Calculated properties

DFT (r2SCAN) gives an In atom (bonded to 6 O; 3.95 Å from the defect) at an O vacancy (charge +2; the missing O was bonded to 2 In and 1 Ga; nearest metals In at 2.1 Å, Ga at 2.4 Å, In at 2.8 Å, In at 3.1 Å and In at 3.5 Å) in amorphous In-Ga oxide (In:Ga = 3:1) (remark: not checked against measurements; a learned potential made the glass; includes a lasting rearrangement of the glass; without the cell's charged background, about 0.2 eV higher per unit of positive charge; with the core hole its sign may differ) an initial-state In 1s core-level binding energy shift relative to the In average in the defect-free film of -0.12 eV and an initial-state ΔBE(In 1s) vs. the same atom without the defect of 0.05 eV.

PBE0-D3(BJ) predicts that the gas-phase reaction MnI(CO)5 → Mn(CO)5 + I has a d(Mn-I) to the leaving ligand in the reactant of 2.684 Å, a Σ(Wiberg-Mayer bond orders) to the leaving ligand of 0.43, a relaxed bond force constant k_relaxed for the bond that dissociates of 124 N/m, a net Bader charge on the leaving group in the reactant of -0.39 e and a ΔE_elec for dissociation into unrelaxed fragments of 250 kJ mol⁻¹.

PBEsol + Boltzmann transport with a constant relaxation time predicts that Ti5Ge3 [P6_3/mcm, #193] (r2SCAN structure) (remark: the same calculation in r2SCAN missed its lab check on Hall coefficients for a constant mean free path; a component's sign depends on the scattering that is assumed) has an ordinary Hall coefficient for B ∥ a and ωcτ ≪ 1 at 295 K (RH < 0 for electrons) of 0.512 ×10⁻¹⁰ m³/C, an ordinary part of the weak-field Hall coefficient at 295 K for H//c (RH < 0 if electron-like) of 10.0 ×10⁻¹⁰ m³/C and a directional mean of the ordinary Hall coefficient for ωcτ ≪ 1 at 295 K (RH < 0 for electrons) of 3.68 ×10⁻¹⁰ m³/C.

r2SCAN+rVV10 gives the GeH4/NiAl(110) adsorption system with a bare substrate (coverage 1.08 per nm², intact) (remark: at best metastable, as a reacted form is lower in r2SCAN+rVV10) a total Bader charge summed over the adsorbate atoms, net of nuclear charge of -0.03 e and an adsorbate-induced work function change of -0.12 eV.

B2GP-PLYP-D3(BJ)//ωB97X-D3(BJ) gives gaseous RhOF⁻ (quartet, anion of: fluorooxorhodium) (remark: the doublet is spin-contaminated, so the true gap may differ much) an electronic energy of the doublet relative to the quartet of 0.30 eV.

DD-PBE0 on HSE06 geometries predicts that an O_{i}-C_{N} pair in β-silicon nitride [P6_3/m, #176] (charge 0, spin 1/2, on the N site with 3 Si at a mean 1.74 Å, about Cs symmetry, nucleus: Si with 3 N at 1.71 to 1.74 Å and 1 C at 1.85 Å, 2.4 Å from the atom with the most spin) (remark: the isotropic part lacks core polarization) has a ²⁹Si a_iso of 5.69 MHz and a ²⁹Si anisotropic hyperfine parameter b (with A∥ = a + 2b) of 0.72 MHz.

r2SCAN-D4//ωB97X-D3(BJ) predicts that non-resonant production of the Ga⁺/Br⁻ ion pair by electron impact on gaseous GaBr (remark: not checked against measurements) has a thermochemical threshold Eth(0 K) of 7.08 eV.

r2SCAN+rVV10 predicts that free-standing wz-ZnO(0001) (bulk space group P6_3mc, thickness of 6 cation layers) (bare, faces named by its polarization as cut) (remark: not checked against measurements; the film left that phase as it relaxed, and what it became depends on the search) has an average bond length of 3-fold coordinated O at the negative polar surface of 1.87 Å and a mean Bader charge on O atoms coordinated to 3 cations on the negatively poled surface of -1.26 e.

r2SCAN-D4//ωB97X-D3(BJ) gives the gas-phase dissociative electron attachment e⁻ + Rh(iPr-amd)(CO) → Rh(iPr-amd)⁻ + CO (iPr-amd: N,N'-diisopropylacetamidinato) (remark: not checked against measurements; a ground state's spin is unsure) a thermochemical threshold Eth(0 K) of 2.28 eV.

ωB97M-V//ωB97X-D3(BJ) predicts that the appearance of H⁺ from gaseous CoH(CO) under electron impact (co-products: Co(CO) + 2 e⁻) (remark: not checked against measurements; spin-contaminated) has a thermochemical threshold Eth(0 K) of 16.52 eV.

scalar-relativistic r2SCAN gives an isolated C⁰–Se⁰ atom pair (lowest electronic state found, positive if the Se end is positive) a net electric dipole at a pair distance of 0.4 Å of 0.10 D, a net electric dipole at a pair distance of 0.45 Å of 0.92 D, a net electric dipole at a pair distance of 0.5 Å of -4.84 D, a net electric dipole at a pair distance of 0.6 Å of -3.92 D, a net electric dipole at a pair distance of 0.7 Å of -1.24 D and a net electric dipole at a pair distance of 0.8 Å of 1.63 D.

RPBE//rev-vdW-DF2 predicts that the reaction CoCp(CO)2* + O* → CoCp(CO)* + CO2* on Co(0001) (remark: this method puts whole depositions too far uphill) has an energy of reaction with all species adsorbed separately of -0.07 eV.

hybrid DFT (HSE06) predicts that interstitial H near the interface of Si3N4 on the polar faces of GaN (5.4 Å into the GaN from interface 2, the N face, (000-1), of GaN against Si3N4, bonded to 1 Ga + 1 N at charge +1, bonded to 3 Ga at charge -1) (remark: one site in one model; the H stays a proton, with its electrons on the stack's own atoms; this method missed its lab check) has an isotropic Ga-69 hyperfine coupling constant of the atom with the largest spin density, charge state 0 of 1816.6 MHz.

r2SCAN ΔSCF on r2SCAN+rVV10 geometries gives a Zr atom (in C9H24N3Zr; bonded to 3 N, and to 2 O of the surface) of the adsorbed product of the step O-H* + Zr(NEtMe)4 → O-Zr(NEtMe)3* + HNEtMe on ZrO2(-111) (monoclinic, hydroxylated, bridging OH at 4.5 nm⁻²) (coverage 0.75 per nm²) (remark: not checked against measurements; the product may have lower forms; less sure for a transition metal in a compound) a core-level Zr 3d5/2 binding-energy shift (relative to Zr bonded to 4 N in gaseous Zr(NEtMe)4) of 0.12 eV, an initial-state part of the Zr 3d5/2 shift (relative to Zr bonded to 4 N in gaseous Zr(NEtMe)4) of 0.94 eV and a final-state (screening) part of the Zr 3d5/2 shift (relative to Zr bonded to 4 N in gaseous Zr(NEtMe)4) of -0.82 eV.

harmonic transition-state theory on RPBE//rev-vdW-DF2 predicts that dissociation of adsorbed cyclo[C(CH2CH3)CH2CH2CH2CHCH] into cyclo[C(CH2CH3)CH2CH2CHCHCH]* and H* on Mo(111) has a log10 kf(200 °C) in s⁻¹ of 11.2, a log10 kf(300 °C) in s⁻¹ of 11.5, a log10 kf(400 °C) in s⁻¹ of 11.7 and a log10(k_rev/s⁻¹) at 300 °C, per site at unit coverages of 6.8.

r2SCAN+rVV10 gives single-layer SnSe with the SnS-type structure (uniform polarization reversal at fixed lattice, s is the path length over all atoms) (remark: not checked against measurements) a metal off-centering along the armchair direction at s = 0.1 Å of 0.30 Å, a metal off-centering along the armchair direction at s = 0.19 Å of 0.24 Å, a metal off-centering along the armchair direction at s = 0.31 Å of 0.15 Å, a metal off-centering along the armchair direction at s = 0.41 Å of 0.07 Å and a metal off-centering along the armchair direction at s = 0.57 Å of 0.00 Å.

PBEsol on rescaled r2SCAN geometries gives an extra F atom in amorphous MoN (mean over cells, most stable site half filled in equilibrium with ideal F2 gas) (remark: not checked against measurements; a most stable site has a host atom moved to another place, and a lower one may have been missed; a learned potential made the glass) a log₁₀[p_gas(25 °C)/bar] of -95.7, a log₁₀[p_gas(100 °C)/bar] of -74.8 and a log₁₀[p_gas(400 °C)/bar] of -37.7.

transition-state theory on optB88-vdW//r2SCAN+rVV10 predicts that the reaction Hf(NMe2)4 → Hf(NMe2)3* + NMe2* (Hf(NMe2)4 = tetrakis(dimethylamido)hafnium) at a full inhibitor layer of pyrrole (bound by pyrrole → C4H4N* + ½ H2; 4.0 per nm²) on clean Cu(111) surface (1.48 nm² cell, gas at 10 Pa) (remark: not checked against measurements; the inhibitors move aside, over an unknown barrier; with estimated vibrations) has a common logarithm of the forward reaction rate coefficient (per second, from the adsorbed state) at 250 °C of 1.9.

DFT (r2SCAN) predicts that an O atom (bonded to 2 In and 1 Ga; 2.79 Å from the defect) at interstitial H (charge -1; as H on metal; nearest metals In at 1.9 Å, In at 1.9 Å, Zn at 3.0 Å, Ga at 3.3 Å and In at 3.4 Å) in amorphous indium gallium zinc oxide with an atomic ratio of In:Ga:Zn = 2:2:1 (remark: not checked against measurements; a learned potential made the glass; usually not the lowest form at this charge; without the cell's charged background, about 0.2 eV higher per unit of positive charge; with the core hole its sign may differ) has an initial-state O 1s core-level binding energy shift relative to the O average in the defect-free film of -0.56 eV and an initial-state ΔBE(O 1s) vs. the same atom without the defect of -0.19 eV.

DFT (PBEsol) gives the band of the Si-O stretch of O bonded to two In and Si (one mode per cell) at the reacting site after the step O-H* + SiMe3(NMe2) → O-SiMe3* + HNMe2 on hydroxyl-bearing (111) face of In2O3 (bixbyite structure) with 3.4 OH per nm² in bridging sites (1.8 nm² cell) (remark: such values missed their lab check in r2SCAN+rVV10; the product may have lower forms) a band position (harmonic approximation) of 897 cm⁻¹.

r2SCAN+rVV10 gives the etch step (*O)(*Si)(*SiCl)SiCl + HCl(g) → (*Si)(*SiCl)SiCl2···*OH (HCl adding across the Si-O back bond; O inserted in one of its back bonds) on Si(100)-(2×1):Cl with one Cl per dimer atom (1.18 nm² cell) (remark: its k-points omit Γ, so the gap may be too wide) a vacuum-referenced highest occupied eigenvalue of the slab prior to the step of -6.27 eV and a lowest unoccupied level of the slab relative to the vacuum level before reaction of -4.56 eV.

r2SCAN+SOC gives YZnGe [P63/mmc] (r2SCAN structure) an average carrier speed at the Fermi level of 5.79 ×10⁵ m/s.

r2SCAN+rVV10 on rescaled rev-vdW-DF2 geometries predicts that Hf in place of one Ta atom 4.2 Å below the Si-terminated TaSi2(10-12) surface (remark: the same calculation in rev-vdW-DF2 missed its lab check on pure metals) has a substitution energy of Hf for Ta relative to bulk Hf and bulk Ta of 0.05 eV.

HSE06 on r2SCAN geometries gives Fd-3m Si with [As_Si] = 1.5×10²¹ cm⁻³ (3.12% of lattice sites) (periodic array of neutral dopants, at the undoped r2SCAN lattice, no spin-orbit coupling) (remark: not checked against measurements) a ratio of free-electron concentration to dopant concentration of 1 and a calculated bandgap of the undoped material of 1.142 eV.

HSE06 on r2SCAN+rVV10 geometries gives 2H-WSe2 (P63/mmc) with As on 6.25% of the Se sites (2.0×10²¹ cm⁻³) (bulk layered crystal, periodic array of neutral dopants, at the undoped r2SCAN+rVV10 lattice, no spin-orbit coupling) (remark: this method missed its lab check) a hole optical effective mass along c from the rigid bands of the pristine host at equal carrier density of 1.50 m_e and a rigid-band in-plane (⊥ c) optical effective mass of the undoped host at the same hole density of 0.687 m_e.

harmonic transition-state theory on r2SCAN+rVV10//rev-vdW-DF2 predicts that the NbI5* + SiH3* → NbI4* + SiH3I* step on the (10-12) surface of NbSi2 with Si termination (remark: the same calculation in rev-vdW-DF2 missed its lab check on barriers; the surface itself rearranges; only an estimate, as no saddle converged) has a log10(k_rev/s⁻¹) at 300 °C, per site at unit coverages of 1.5.

rev-vdW-DF2//r2SCAN+rVV10 gives 1,3-diisopropylimidazol-2-ylidene adsorbed on bare Ru(0001) (1.01 nm² cell) (remark: this method missed its lab check on desorption; crowded by its periodic images) an energy of molecular adsorption, with negative values meaning bound of -2.80 eV.

DFT (PBEsol) gives wurtzite GaN with La on 16.7% of the cation sites ((0001) film at +2% biaxial strain, one quasi-random Ga40La8N48 cell) (remark: not checked against measurements) a longitudinal bulk acoustic wave velocity along the c axis, open circuit of 6.56 km/s.

rev-vdW-DF2 gives the reaction HMe-amd* → Me-amd* + H* on Si-terminated NiSi2(111) (HMe-amd: N,N'-dimethylacetamidine, Me-amd: N,N'-dimethylacetamidinate) (remark: this method missed its lab check) an activation energy from the adsorbed reactant of 0.75 eV and a TS energy vs. gas-phase reactant of -0.69 eV.

r2SCAN+rVV10 predicts that tetragonal HfO2 (P42/nmc) (clamped to the polar phase's (011) plane at 0% biaxial strain, in its own lowest orientation) has a volume per cation of 33.20 Å³ and a mean of the two in-plane normal stresses (positive in tension) of 1.4 GPa.

DFT (r2SCAN) gives Hf0.5Zr0.5O2 (Pca2₁) doped with Ce at 6.25% of the cation sublattice ((111) film at -2% biaxial strain, one quasi-random Hf15Zr15Ce2O64 cell, lowest unconstrained path found for polarization reversal in 32 formula units) (remark: not checked against measurements) an energy barrier to polarisation reversal, ΔEb of 22.5 meV per formula unit.

DFT (r2SCAN) predicts that an O atom (bonded to 2 In, 1 Ga and 1 Zn; 3.43 Å from the defect) at an O vacancy (charge +2; the missing O was bonded to 3 In and 1 Ga; nearest metals In at 2.0 Å, In at 2.2 Å, Ga at 2.8 Å, In at 2.8 Å and In at 3.5 Å) in amorphous InGaZnO4 (cooled at 270 K/ps) (remark: not checked against measurements; a learned potential made the glass; the structure isn't a minimum in HSE06; includes a lasting rearrangement of the glass; without the cell's charged background, about 0.2 eV higher per unit of positive charge; with the core hole its sign may differ) has an initial-state O 1s core-level binding energy shift relative to the O average in the defect-free film of 0.72 eV and an initial-state ΔBE(O 1s) vs. the same atom without the defect of -0.20 eV.